[r²SCAN] K2Fe3Se4 (Ibam): calculated density = 4.23 g/cm^3, E_hull (compound itself excluded from the hull) = 10 meV atom⁻¹, cohesive energy of the solid = 3.68 eV/atom
[r²SCAN] Ba2Ca4CuHg (P4/mmm): calculated density = 3.90 g/cm^3, cohesive energy of the solid = 2.21 eV/atom